Simulation summary

SiH₂Cl₂ adsorbate on the clean (0001) surface of cobalt, coverage 1.19 per nm², reacted: split into SiCl2 (on Co) and 2 × H (on Co), 2 Si-H bonds opened
functional: r²SCAN+rVV10
shortest bond from adsorbate Si to surface Co: 2.20 Å
shortest bond from adsorbate H to surface Co: 1.65 Å

c-[C(CH₂CH₃)(SiH)CHCHCHCH] adsorbed on CoSi₂(111) with Si termination
functional: rev-vdW-DF2
shortest bond from adsorbate Si to surface Co: 2.24 Å
shortest bond from adsorbate Si to surface Si: 2.41 Å
longest C-C bond length within the adsorbate: 1.53 Å
C-Si bond length within the adsorbate: 1.97 Å
Si-H bond length within the adsorbate: 1.50 Å